Calculated properties

InHfIr2 (space group I4/mmm, No. 139) | PET-OMat-S (machine-learned potential) | ω_max(Γ) of the simulation cell: 180.2 1/cm
Na4BaP2 (space group R-3m, No. 166) | HSE06 (remark: without LO-TO splitting) | ω_max(Γ): 248 1/cm
Pt7Sb (space group Fm-3m, No. 225) | r²SCAN | softest optical mode frequency at q = 0 (negative if unstable): 24.26 1/cm
TaGa (space group Cmcm) | AM05 | density of states N(E) averaged over approximately EF ± 0.2 eV: 0.230 states/eV per atom | average Fermi velocity: 4.972 10⁵ m/s